Relaxed structures from a DFT study of Nb on Al's site in Al7BN8 (Cm)

They can include metastable forms and reference structures, such as a clean host or a free molecule. Learned potentials proposed many of the starting structures, and made any amorphous part.

A periodic cell (Al41B6N48Nb, charge -1, atomic moments summing to 0.9 μB), relaxed in r2SCAN with forces of up to 0.19 eV/Å left:
96
Lattice="9.7657 0 0.0055 4.8829 -9.1373 0.0027 -0.0177 0 -10.5579" pbc="T T T"
Al 4.879 -3.066 -10.552
Al 14.608 -9.134 -10.542
Al 4.951 -6.106 -10.523
N 12.84 -6.099 -10.535
N 8.004 -3.044 -10.537
Al 9.875 -3.044 -10.547
N 5.42 -7.637 -9.628
N 10.275 -7.613 -9.646
Al 12.203 -7.586 -9.633
Al 2.464 -4.608 -9.645
N 5.49 -4.569 -9.647
Al 7.392 -4.585 -9.643
N 10.354 -4.587 -9.648
N 5.504 -1.574 -9.631
Al 7.377 -1.56 -9.642
Al 2.479 -1.538 -9.641
N 10.372 -1.496 -9.642
Nb 7.581 -7.6 -9.55
Al 4.959 -4.576 -7.865
Al 9.781 -4.571 -7.877
Al 4.938 -1.507 -7.859
Al 9.825 -1.536 -7.858
Al 4.939 -7.61 -7.849
Al 9.793 -7.596 -7.812
N 12.771 -7.473 -7.793
N 3.032 -4.707 -7.81
N 7.883 -4.316 -7.768
N 7.916 -1.593 -7.823
N 3.025 -1.427 -7.802
N 7.911 -7.862 -7.507
N 10.411 -9.133 -6.987
Al 12.248 -9.123 -6.98
N 5.55 -6.09 -7.008
Al 7.411 -6.063 -7.04
N 10.581 -6.078 -7.008
B 12.213 -6.091 -7.002
Al 2.485 -3.067 -6.991
N 10.412 -3.057 -7.01
N 5.676 -3.027 -7.026
B 7.342 -3.001 -7.011
N 0.791 -0.018 -6.993
B 2.428 -0.016 -6.913
N 7.847 -2.984 -5.482
N 12.757 -6.104 -5.406
Al 4.889 -6.095 -5.293
N 8.003 -6.058 -5.263
Al 9.878 -6.074 -5.258
N 3.133 -3.054 -5.268
Al 9.744 -3.061 -5.29
Al 5.004 -3.042 -5.271
Al 0.098 -0.014 -5.254
N 2.955 -0.05 -5.313
Al 4.855 -0.01 -5.272
N 12.875 -9.125 -5.248
N 5.479 -7.598 -4.366
Al 7.354 -7.568 -4.393
N 10.342 -7.634 -4.356
Al 12.231 -7.636 -4.374
Al 2.526 -4.553 -4.383
N 5.494 -4.593 -4.374
Al 7.384 -4.511 -4.439
N 10.441 -4.545 -4.399
Al 2.462 -1.599 -4.353
N 5.495 -1.504 -4.358
Al 7.374 -1.492 -4.363
N 10.343 -1.566 -4.345
N 8.064 -4.233 -2.799
Al 4.904 -7.672 -2.606
Al 9.813 -7.579 -2.574
Al 4.997 -4.567 -2.587
Al 9.845 -4.51 -2.636
Al 4.955 -1.545 -2.588
Al 9.8 -1.538 -2.571
N 12.775 -7.716 -2.531
N 7.862 -7.529 -2.512
N 3.071 -4.461 -2.529
N 3.042 -1.694 -2.534
N 7.893 -1.289 -2.502
N 10.579 -9.122 -1.77
B 12.211 -9.115 -1.767
N 5.673 -6.167 -1.745
N 10.397 -6.056 -1.741
Al 12.238 -6.075 -1.711
B 2.469 -3.05 -1.718
N 5.548 -3.047 -1.71
Al 7.397 -2.968 -1.722
N 10.635 -3.034 -1.726
Al 2.475 -0.082 -1.73
N 0.641 -0.021 -1.717
B 7.182 -6.422 -1.62
N 7.845 -5.963 -0.4
N 12.719 -9.124 -0.107
N 2.999 -3.076 -0.113
N 3.221 -0.131 -0.057
Al 9.71 -6.059 -0.016
Al 5.081 -0.053 -0.014

A periodic cell (Al41B6N48Nb, charge +2), relaxed in HSE06 with forces of up to 0.18 eV/Å left:
96
Lattice="9.7657 0 0.0055 4.8829 -9.1373 0.0027 -0.0177 0 -10.5579" pbc="T T T"
N 12.882 -6.086 -10.542
N 8.008 -3.013 -10.548
Al 9.882 -3.035 -10.544
Nb 7.441 -7.569 -9.686
N 10.368 -7.578 -9.683
Al 12.262 -7.58 -9.657
N 5.476 -7.631 -9.63
Al 2.481 -4.602 -9.64
N 10.363 -4.575 -9.628
N 5.493 -4.54 -9.64
Al 7.366 -4.453 -9.624
N 5.464 -1.551 -9.625
Al 2.46 -1.543 -9.627
Al 7.352 -1.544 -9.64
N 10.36 -1.482 -9.628
N 8.084 -7.311 -7.979
Al 9.943 -7.542 -7.876
Al 4.949 -4.569 -7.858
Al 9.82 -4.543 -7.851
Al 9.783 -1.563 -7.861
Al 4.943 -7.611 -7.801
N 12.803 -7.494 -7.804
N 3.042 -4.71 -7.803
N 7.901 -4.331 -7.788
N 7.886 -1.622 -7.799
Al 4.943 -1.498 -7.842
N 2.985 -1.407 -7.744
N 10.388 -9.098 -7.016
Al 12.237 -9.127 -6.979
N 5.542 -6.087 -6.995
B 12.228 -6.061 -6.977
N 10.629 -6.047 -7.006
Al 7.37 -5.934 -6.964
Al 2.478 -3.118 -6.958
N 5.686 -3.027 -7.018
B 7.323 -3.007 -7.002
N 10.413 -3.042 -6.988
N 0.833 -0.058 -6.986
B 2.301 -0.404 -6.78
N 12.741 -6.093 -5.402
N 7.843 -3.03 -5.408
N 2.935 -0.07 -5.427
N 12.874 -9.135 -5.259
Al 4.868 -6.086 -5.273
N 8.012 -6.087 -5.264
Al 9.892 -6.085 -5.262
Al 5.003 -3.048 -5.261
Al 9.739 -3.046 -5.273
Al 4.862 -0.008 -5.299
N 3.124 -3.066 -5.25
Al 0.085 -0.011 -5.22
N 5.484 -7.594 -4.368
Al 7.354 -7.583 -4.402
N 10.347 -7.647 -4.377
Al 12.237 -7.646 -4.374
Al 2.484 -4.551 -4.36
N 5.489 -4.592 -4.364
Al 7.366 -4.586 -4.379
N 10.37 -4.54 -4.362
N 5.474 -1.494 -4.372
Al 7.356 -1.487 -4.371
Al 2.473 -1.616 -4.327
N 10.364 -1.555 -4.342
Al 4.948 -7.622 -2.591
Al 9.833 -7.598 -2.598
Al 9.834 -4.57 -2.594
Al 4.947 -4.54 -2.593
Al 4.958 -1.537 -2.593
Al 9.823 -1.513 -2.572
N 12.796 -7.747 -2.527
N 7.907 -7.483 -2.54
N 7.908 -4.689 -2.546
N 3.031 -4.432 -2.514
N 3.037 -1.669 -2.512
N 7.911 -1.379 -2.525
N 10.592 -9.134 -1.766
B 12.22 -9.134 -1.755
N 5.71 -6.082 -1.754
B 7.326 -6.047 -1.825
Al 2.495 -0.02 -1.766
N 5.545 -9.129 -1.71
N 10.428 -6.084 -1.743
Al 12.267 -6.092 -1.72
B 2.447 -3.062 -1.724
N 5.54 -3.039 -1.716
Al 7.376 -3.032 -1.714
N 10.589 -3.043 -1.734
N 7.892 -5.995 -0.215
N 12.728 -9.133 -0.127
N 2.974 -3.053 -0.114
Al 4.988 -6.039 -0.015
Al 9.836 -6.046 -0.027
Al 4.875 -3.042 -0.006
N 3.181 -0.06 -0.005
Al 5.108 -0.019 -0.01
Al 9.726 -0.029 -0.021

A periodic cell (Al41B6N48Nb, charge +1, net moment 1 μB), relaxed in HSE06:
96
Lattice="9.7657 0 0.0055 4.8829 -9.1373 0.0027 -0.0177 0 -10.5579" pbc="T T T"
N 12.869 -6.102 -10.534
N 8.018 -3.035 -10.542
Al 9.893 -3.04 -10.54
N 5.47 -7.62 -9.624
Nb 7.485 -7.611 -9.609
N 10.29 -7.593 -9.634
Al 12.225 -7.584 -9.638
Al 2.486 -4.608 -9.641
N 10.371 -4.585 -9.63
N 5.492 -4.548 -9.637
Al 7.371 -4.497 -9.638
N 5.5 -1.568 -9.629
Al 7.378 -1.562 -9.634
Al 2.483 -1.543 -9.645
N 10.373 -1.486 -9.633
Al 4.952 -4.586 -7.855
Al 9.832 -4.561 -7.853
Al 4.952 -1.523 -7.854
Al 4.918 -7.607 -7.82
Al 9.876 -7.623 -7.81
N 12.776 -7.498 -7.798
N 3.033 -4.715 -7.798
N 7.914 -4.443 -7.797
N 7.917 -1.664 -7.794
Al 9.835 -1.543 -7.848
N 3.029 -1.406 -7.798
N 7.932 -7.8 -7.665
N 5.544 -6.099 -6.992
N 10.591 -6.085 -7.005
B 12.216 -6.084 -6.985
Al 2.496 -3.063 -6.981
N 5.707 -3.053 -7.017
N 10.423 -3.053 -6.993
B 7.331 -3.042 -6.991
N 0.817 -0.01 -7.007
N 5.542 -0.015 -6.987
Al 7.38 -0.021 -6.974
Al 7.38 -6.066 -6.945
B 2.442 -0.049 -6.942
N 12.74 -6.1 -5.408
N 7.856 -3.049 -5.412
N 2.967 -0.032 -5.385
Al 4.873 -6.097 -5.273
N 3.135 -3.059 -5.262
Al 5.011 -3.053 -5.262
Al 9.756 -3.052 -5.279
Al 4.872 -0.015 -5.272
N 8.017 -0.006 -5.255
N 8.019 -6.094 -5.24
Al 9.896 -6.093 -5.245
Al 0.125 -0.012 -5.249
Al 12.256 -7.655 -4.369
N 5.494 -7.596 -4.36
Al 7.373 -7.593 -4.37
N 10.374 -7.648 -4.361
N 5.491 -4.599 -4.363
Al 7.37 -4.596 -4.374
Al 2.494 -4.544 -4.372
N 10.38 -4.545 -4.358
Al 2.486 -1.584 -4.365
N 10.372 -1.56 -4.35
N 5.497 -1.509 -4.36
Al 7.378 -1.495 -4.368
Al 4.958 -7.629 -2.585
Al 9.84 -7.606 -2.586
Al 4.953 -4.552 -2.589
Al 9.841 -4.579 -2.587
Al 4.96 -1.546 -2.589
Al 9.841 -1.516 -2.575
N 12.806 -7.754 -2.519
N 7.917 -7.491 -2.525
N 7.916 -4.692 -2.542
N 3.037 -4.442 -2.522
N 3.04 -1.677 -2.528
N 7.925 -1.388 -2.518
B 7.332 -6.062 -1.785
Al 2.501 -0.028 -1.751
N 5.726 -0.004 -1.763
B 7.345 -0.003 -1.751
N 5.703 -6.087 -1.748
N 10.43 -6.093 -1.725
Al 12.27 -6.098 -1.714
B 2.458 -3.063 -1.733
N 10.597 -3.05 -1.735
N 5.549 -3.049 -1.715
Al 7.387 -3.041 -1.709
N 0.666 0.001 -1.708
N 7.875 -6.02 -0.229
N 12.728 -9.133 -0.113
N 2.986 -3.068 -0.128
Al 4.992 -6.065 0.003
Al 9.797 -6.054 -0.015
Al 4.886 -3.052 -0.004
N 3.213 -0.085 -0.031
Al 5.102 -0.041 -0.008
Al 9.745 -0.009 -0.002

A periodic cell (Al41B6N48Nb, net moment 2 μB), relaxed in HSE06 with forces of up to 0.26 eV/Å left:
96
Lattice="9.7657 0 0.0055 4.8829 -9.1373 0.0027 -0.0177 0 -10.5579" pbc="T T T"
Al 4.865 -9.125 -10.551
Al 5 -6.09 -10.539
N 12.876 -6.098 -10.53
N 8.025 -3.013 -10.537
Al 9.897 -3.037 -10.534
Al 7.369 -4.492 -9.652
N 5.463 -7.629 -9.632
Nb 7.598 -7.641 -9.62
N 10.276 -7.595 -9.63
Al 12.225 -7.576 -9.634
Al 2.491 -4.61 -9.64
N 10.378 -4.584 -9.629
N 5.487 -4.544 -9.633
N 5.517 -1.567 -9.625
Al 2.487 -1.545 -9.645
Al 7.39 -1.549 -9.631
N 10.378 -1.488 -9.632
Al 4.951 -7.607 -7.852
Al 4.958 -4.583 -7.854
Al 9.834 -4.561 -7.856
Al 4.96 -1.518 -7.854
Al 9.853 -7.627 -7.793
N 12.784 -7.487 -7.79
N 3.038 -4.711 -7.794
N 7.915 -4.431 -7.791
N 7.934 -1.652 -7.791
Al 9.853 -1.531 -7.846
N 3.044 -1.402 -7.8
N 7.95 -7.785 -7.573
N 5.545 -6.093 -6.99
N 10.596 -6.082 -7
B 12.22 -6.088 -6.987
Al 2.504 -3.053 -6.987
N 10.43 -3.051 -6.993
N 5.714 -3.049 -7.015
B 7.342 -3.044 -6.995
N 0.828 0.001 -6.997
N 5.557 -0.019 -6.978
Al 7.392 -0.008 -6.971
B 7.338 -9.126 -6.916
Al 7.384 -6.077 -6.935
N 12.748 -6.096 -5.4
N 7.864 -3.041 -5.41
N 2.976 -0.029 -5.351
Al 4.881 -6.095 -5.274
N 3.14 -3.056 -5.265
Al 5.016 -3.045 -5.262
Al 9.764 -3.047 -5.279
Al 4.878 -0.01 -5.266
N 8.024 -6.075 -5.221
Al 9.899 -6.088 -5.242
Al 0.135 -0.002 -5.246
N 8.026 0.001 -5.248
N 5.502 -7.588 -4.352
Al 7.384 -7.58 -4.353
N 10.382 -7.642 -4.356
Al 12.264 -7.649 -4.363
N 5.49 -4.59 -4.361
Al 7.37 -4.582 -4.37
Al 2.502 -4.54 -4.372
N 10.389 -4.538 -4.357
Al 2.49 -1.584 -4.363
N 5.506 -1.505 -4.355
Al 7.386 -1.49 -4.365
N 10.375 -1.555 -4.347
Al 4.972 -7.619 -2.574
Al 9.842 -7.602 -2.576
N 7.922 -4.659 -2.553
Al 9.843 -4.574 -2.585
Al 4.958 -4.546 -2.582
Al 4.96 -1.539 -2.584
Al 9.844 -1.513 -2.57
N 12.818 -7.746 -2.517
N 7.929 -7.491 -2.516
N 3.043 -4.442 -2.523
N 3.04 -1.685 -2.535
N 7.931 -1.379 -2.516
N 5.738 -0.001 -1.762
B 12.238 -9.133 -1.738
N 5.707 -6.072 -1.744
N 10.441 -6.088 -1.727
Al 12.277 -6.094 -1.704
B 7.337 -6.011 -1.74
B 2.465 -3.06 -1.731
N 5.553 -3.04 -1.711
Al 7.393 -3.028 -1.701
N 10.603 -3.048 -1.732
N 0.67 0 -1.712
Al 2.507 -0.027 -1.75
N 7.881 -5.93 -0.255
N 12.735 -9.125 -0.113
N 2.99 -3.077 -0.129
N 3.228 -0.144 -0.062
Al 9.767 -6.045 -0.021
Al 4.89 -3.05 0.002
Al 5.097 -0.047 -0.009

A periodic cell (Al41B6N48Nb, charge -1, net moment 1 μB), relaxed in HSE06 with forces of up to 0.25 eV/Å left:
96
Lattice="9.7657 0 0.0055 4.8829 -9.1373 0.0027 -0.0177 0 -10.5579" pbc="T T T"
Al -0.009 -0.003 -10.552
Al 5.018 -6.084 -10.53
Al 9.746 -6.051 -10.545
N 12.889 -6.106 -10.526
Al 4.892 -3.059 -10.548
N 8.009 -3.09 -10.505
Al 9.881 -3.051 -10.526
Al 2.494 -1.511 -9.665
N 5.468 -7.638 -9.613
N 10.308 -7.608 -9.633
Al 12.234 -7.59 -9.633
Al 7.419 -4.664 -9.564
Al 2.504 -4.606 -9.636
N 10.396 -4.577 -9.624
N 5.499 -4.547 -9.63
N 5.504 -1.56 -9.627
Al 7.384 -1.587 -9.626
N 10.378 -1.498 -9.633
Nb 7.556 -7.523 -9.487
Al 9.786 -4.562 -7.86
Al 4.95 -1.497 -7.852
Al 4.946 -7.59 -7.827
Al 9.842 -7.574 -7.81
N 12.79 -7.471 -7.784
N 3.053 -4.709 -7.791
Al 4.982 -4.566 -7.85
N 7.925 -1.587 -7.787
Al 9.838 -1.536 -7.846
N 3.033 -1.437 -7.802
N 7.896 -4.24 -7.704
N 7.939 -7.904 -7.574
Al 7.431 -6.023 -7.116
N 10.426 -9.12 -6.981
Al 12.262 -9.115 -6.962
N 5.562 -6.08 -6.989
N 10.618 -6.063 -6.994
B 12.233 -6.073 -6.989
Al 2.498 -3.071 -6.984
N 10.426 -3.052 -6.988
N 5.695 -3.007 -6.998
B 7.348 -2.981 -6.975
N 0.814 -0.018 -6.994
B 2.452 -0.071 -6.939
N 12.761 -6.09 -5.393
N 7.86 -2.996 -5.372
N 2.97 -0.062 -5.362
Al 4.898 -6.085 -5.283
N 8.018 -6.075 -5.318
Al 9.889 -6.081 -5.257
N 3.131 -3.059 -5.255
Al 5.009 -3.033 -5.255
Al 9.755 -3.043 -5.275
Al 4.871 -0.001 -5.271
N 12.897 -9.128 -5.233
Al 0.125 -0.008 -5.246
N 5.502 -7.589 -4.367
Al 7.386 -7.58 -4.426
N 10.382 -7.631 -4.36
Al 12.264 -7.636 -4.358
N 5.497 -4.583 -4.365
Al 7.38 -4.585 -4.418
Al 2.502 -4.545 -4.365
N 10.388 -4.54 -4.355
Al 2.485 -1.588 -4.348
N 10.371 -1.555 -4.337
N 5.495 -1.491 -4.344
Al 7.377 -1.477 -4.336
Al 4.971 -7.625 -2.587
Al 9.841 -7.601 -2.581
N 7.928 -7.507 -2.591
N 7.923 -4.68 -2.594
Al 4.966 -4.556 -2.585
Al 9.841 -4.585 -2.581
Al 4.959 -1.542 -2.571
Al 9.842 -1.519 -2.56
N 12.817 -7.75 -2.513
N 3.047 -4.446 -2.519
N 3.038 -1.688 -2.524
N 7.928 -1.393 -2.49
N 5.704 -6.09 -1.758
B 7.359 -6.069 -1.8
N 5.735 -0.002 -1.753
N 5.551 -9.136 -1.712
N 10.445 -6.094 -1.714
Al 12.281 -6.098 -1.697
B 2.469 -3.058 -1.719
Al 7.399 -3.074 -1.681
N 10.599 -3.054 -1.725
N 5.557 -3.05 -1.712
Al 2.509 -0.009 -1.748
B 7.354 -0.011 -1.722
N 7.903 -6.013 -0.363
N 3.003 -3.067 -0.13
N 3.202 -0.081 -0.066
N 7.864 -0.008 -0.114
Al 5.06 -0.037 -0.004

A periodic cell (Al41B6N48Nb, charge -2, net moment 2 μB), relaxed in HSE06 with forces of up to 0.20 eV/Å left:
96
Lattice="9.7657 0 0.0055 4.8829 -9.1373 0.0027 -0.0177 0 -10.5579" pbc="T T T"
Al 4.871 -9.136 -10.554
Al 5.031 -6.105 -10.533
N 12.885 -6.108 -10.529
Al 9.716 -6.044 -10.534
Al 4.882 -3.064 -10.547
N 8.005 -3.07 -10.507
Al 9.874 -3.054 -10.527
Al 2.482 -1.53 -9.654
N 5.434 -7.654 -9.644
N 10.313 -7.623 -9.64
Al 12.238 -7.593 -9.629
Al 7.409 -4.651 -9.562
Al 2.504 -4.614 -9.635
N 10.405 -4.57 -9.63
N 5.484 -4.55 -9.633
N 5.506 -1.57 -9.624
Al 7.383 -1.578 -9.623
N 10.368 -1.505 -9.635
Nb 7.667 -7.514 -9.544
Al 4.985 -7.604 -7.863
Al 4.98 -4.574 -7.85
Al 9.752 -4.603 -7.877
Al 4.937 -1.499 -7.852
Al 9.791 -7.578 -7.809
N 12.799 -7.472 -7.781
N 3.05 -4.718 -7.788
N 7.92 -1.584 -7.787
N 3.028 -1.46 -7.804
Al 9.832 -1.543 -7.847
N 7.872 -4.232 -7.697
N 7.935 -7.914 -7.485
Al 7.431 -6.068 -7.14
N 10.428 -9.127 -6.983
Al 12.262 -9.108 -6.969
N 5.555 -6.088 -6.993
N 10.626 -6.078 -6.991
B 12.231 -6.089 -6.997
Al 2.485 -3.084 -6.99
N 10.41 -3.075 -6.999
N 5.682 -3.006 -6.998
B 7.337 -2.982 -6.978
N 0.806 -0.029 -6.988
B 2.445 -0.038 -6.912
N 12.76 -6.098 -5.385
N 7.851 -2.991 -5.375
Al 4.894 -6.093 -5.292
N 8.013 -6.07 -5.31
Al 9.882 -6.086 -5.264
N 3.118 -3.066 -5.256
Al 9.746 -3.054 -5.285
Al 4.994 -3.034 -5.261
N 2.965 -0.076 -5.326
Al 4.862 -0.003 -5.276
N 12.889 -9.129 -5.231
Al 0.117 -0.01 -5.25
N 5.5 -7.594 -4.368
Al 7.387 -7.582 -4.421
N 10.377 -7.635 -4.358
Al 12.258 -7.637 -4.356
Al 2.495 -4.556 -4.368
N 5.485 -4.584 -4.372
Al 7.368 -4.579 -4.436
N 10.383 -4.545 -4.356
Al 2.473 -1.599 -4.343
N 10.358 -1.564 -4.342
N 5.487 -1.495 -4.344
Al 7.369 -1.479 -4.339
Al 4.967 -7.623 -2.588
Al 9.829 -7.602 -2.578
N 7.922 -7.512 -2.585
N 7.912 -4.655 -2.621
Al 4.952 -4.555 -2.592
Al 9.829 -4.589 -2.582
Al 4.947 -1.544 -2.572
Al 9.832 -1.524 -2.565
N 12.812 -7.751 -2.516
N 3.037 -4.452 -2.523
N 3.028 -1.7 -2.526
N 7.919 -1.394 -2.495
N 5.692 -6.08 -1.773
B 7.341 -6.017 -1.798
N 5.727 -0.005 -1.757
N 10.437 -6.096 -1.712
Al 12.273 -6.102 -1.693
B 2.464 -3.064 -1.716
N 5.548 -3.051 -1.715
Al 7.392 -3.07 -1.681
N 10.591 -3.057 -1.73
N 0.661 -0.006 -1.728
Al 2.501 -0.015 -1.745
B 7.348 -0.016 -1.719
N 7.893 -5.907 -0.402
N 2.996 -3.082 -0.135
N 3.204 -0.146 -0.075
N 7.854 -0.012 -0.126
Al 5.058 -0.05 -0.004

A periodic cell (Al41B6N48Nb, charge -3, net moment 1 μB), relaxed in HSE06 with forces of up to 0.31 eV/Å left:
96
Lattice="9.7657 0 0.0055 4.8829 -9.1373 0.0027 -0.0177 0 -10.5579" pbc="T T T"
Al 5.008 -6.07 -10.545
Al 9.685 -6.058 -10.529
N 12.862 -6.081 -10.521
N 7.982 -3.08 -10.508
Al 9.852 -3.06 -10.539
Al 4.855 -3.031 -10.541
N 10.318 -1.507 -9.675
Al 2.444 -1.394 -9.684
N 5.41 -7.608 -9.649
N 10.289 -7.615 -9.614
Al 12.218 -7.572 -9.632
Al 7.387 -4.672 -9.571
Al 2.478 -4.58 -9.633
N 10.371 -4.578 -9.625
N 5.467 -4.528 -9.633
Al 7.375 -1.572 -9.64
N 5.509 -1.541 -9.627
Nb 7.585 -7.614 -9.406
Al 4.914 -7.59 -7.88
Al 4.969 -4.563 -7.851
Al 9.744 -4.583 -7.868
Al 9.781 -1.551 -7.89
N 3.032 -1.504 -7.889
Al 4.929 -1.478 -7.85
Al 9.815 -7.579 -7.765
N 12.758 -7.454 -7.782
N 3.038 -4.704 -7.785
N 7.886 -1.581 -7.798
N 7.861 -4.222 -7.708
B 2.265 -0.034 -7.705
N 7.972 -7.971 -7.442
Al 7.439 -6.051 -7.131
N 0.757 -0.031 -7.098
N 5.553 -6.09 -7.009
N 10.617 -6.053 -6.982
B 12.224 -6.059 -6.994
Al 2.481 -3.051 -6.993
N 10.405 -3.052 -7.012
N 5.674 -3.001 -7.002
B 7.326 -2.967 -6.991
N 10.417 -9.13 -6.926
Al 12.255 -9.105 -6.95
N 12.777 -6.069 -5.399
N 7.869 -2.976 -5.393
Al 5.097 -9.134 -5.289
Al 4.909 -6.07 -5.299
N 8.02 -6.042 -5.312
N 3.124 -3.038 -5.256
Al 5.006 -3.007 -5.257
Al 9.76 -3.034 -5.29
Al 9.743 -9.12 -5.178
N 12.949 -9.111 -5.241
Al 9.893 -6.069 -5.249
N 3.112 -0.011 -4.765
N 5.503 -7.563 -4.377
Al 12.302 -7.618 -4.362
N 5.497 -4.564 -4.376
Al 2.509 -4.535 -4.367
Al 7.383 -4.548 -4.426
N 10.397 -4.524 -4.357
N 10.44 -7.583 -4.341
Al 7.4 -7.522 -4.345
Al 2.494 -1.594 -4.269
N 10.37 -1.556 -4.346
N 5.555 -1.509 -4.329
Al 7.414 -1.461 -4.343
Al 4.972 -7.604 -2.596
Al 9.825 -7.571 -2.585
N 7.928 -4.604 -2.616
Al 9.832 -4.567 -2.583
Al 4.96 -4.539 -2.591
Al 4.938 -1.531 -2.582
Al 9.847 -1.508 -2.565
N 12.824 -7.736 -2.509
N 7.91 -7.369 -2.525
N 3.049 -4.465 -2.527
N 3.02 -1.758 -2.464
N 7.937 -1.368 -2.487
Al 7.409 -9.108 -1.811
N 10.616 -9.121 -1.77
N 5.679 -6.063 -1.769
B 7.358 -6.063 -1.763
N 5.561 -9.119 -1.735
B 12.237 -9.13 -1.732
N 10.431 -6.075 -1.696
Al 12.269 -6.087 -1.694
B 2.469 -3.033 -1.679
N 5.543 -3.031 -1.704
Al 7.387 -3.047 -1.686
N 10.583 -3.049 -1.725
N 7.856 -5.968 -0.351
N 3.241 -0.077 -0.165
N 12.731 -9.126 -0.126
N 2.97 -3.051 -0.121
Al 4.887 -9.111 -0.003
Al 5.063 -0.03 -0.022

A periodic cell (Al41B6N48Nb, charge -4, net moment 2 μB), relaxed in HSE06 with forces of up to 0.19 eV/Å left:
96
Lattice="9.7657 0 0.0055 4.8829 -9.1373 0.0027 -0.0177 0 -10.5579" pbc="T T T"
Al 14.621 -9.123 -10.544
Al 5.017 -6.099 -10.546
Al 4.872 -3.061 -10.542
N 7.982 -3.074 -10.481
Al 9.851 -3.033 -10.517
Al 5.01 -0.052 -10.548
N 10.295 -7.61 -9.654
Al 12.233 -7.583 -9.696
Al 2.503 -4.6 -9.699
N 5.435 -7.642 -9.637
N 5.487 -4.551 -9.629
N 10.397 -4.558 -9.641
N 5.487 -1.566 -9.6
Al 7.365 -1.585 -9.586
Al 2.466 -1.502 -9.613
N 10.351 -1.489 -9.611
Nb 7.654 -7.475 -9.541
Al 7.41 -4.659 -9.546
Al 4.971 -7.588 -7.86
N 12.788 -7.48 -7.861
N 3.045 -4.687 -7.866
Al 9.749 -4.586 -7.883
Al 9.781 -7.576 -7.818
Al 4.97 -4.573 -7.848
Al 4.929 -1.492 -7.828
Al 9.824 -1.532 -7.824
N 3.019 -1.446 -7.765
N 7.869 -4.214 -7.68
N 7.911 -1.573 -7.749
N 7.925 -7.91 -7.485
Al 7.42 -6.061 -7.126
B 12.231 -6.078 -7.07
N 10.426 -9.115 -6.977
N 5.546 -6.08 -6.973
N 10.594 -6.069 -7.037
Al 2.489 -3.105 -6.966
N 10.412 -3.066 -6.991
N 5.673 -3.001 -6.983
N 0.797 -0.018 -6.975
Al 12.263 -9.063 -6.945
B 7.343 -2.963 -6.95
B 2.451 -0.034 -6.891
N 12.729 -6.086 -5.617
N 7.863 -2.969 -5.361
Al 9.765 -9.12 -5.253
Al 4.833 -6.085 -5.25
N 8.027 -6.061 -5.308
Al 9.912 -6.077 -5.27
Al 9.767 -3.055 -5.265
N 2.977 -0.075 -5.313
Al 4.989 -9.132 -5.23
N 12.881 -9.067 -5.2
N 3.111 -3.107 -5.222
Al 4.983 -3.032 -5.242
N 5.516 -7.596 -4.365
Al 7.393 -7.57 -4.407
N 10.394 -7.618 -4.356
N 5.501 -4.565 -4.37
Al 7.374 -4.571 -4.422
N 10.405 -4.544 -4.354
Al 12.324 -7.475 -4.264
Al 2.561 -4.697 -4.276
Al 2.476 -1.613 -4.325
N 10.357 -1.553 -4.332
N 5.486 -1.489 -4.334
Al 7.371 -1.441 -4.32
Al 4.87 -7.569 -2.601
Al 9.869 -7.602 -2.574
N 7.944 -7.483 -2.572
N 7.936 -4.66 -2.614
Al 4.864 -4.597 -2.602
Al 9.866 -4.569 -2.581
Al 4.929 -1.556 -2.559
Al 9.812 -1.496 -2.551
N 3.017 -1.607 -2.509
N 7.906 -1.461 -2.478
N 12.753 -7.968 -2.399
N 2.984 -4.217 -2.406
Al 12.346 -6.09 -1.901
N 5.727 -6.076 -1.755
B 7.361 -6.02 -1.8
N 5.524 -9.104 -1.721
Al 7.363 -9.096 -1.73
N 10.472 -6.085 -1.733
N 5.531 -3.075 -1.71
Al 7.375 -3.107 -1.671
B 2.46 -2.979 -1.683
N 10.556 -3.004 -1.702
B 7.34 -0.075 -1.687
N 5.69 -0.043 -1.727
N 7.925 -5.904 -0.397
N 12.898 -6.096 -0.056
N 2.989 -3.013 -0.083
N 7.843 -0.057 -0.074
Al 9.77 -6.03 -0.016
N 3.17 -0.112 -0.042
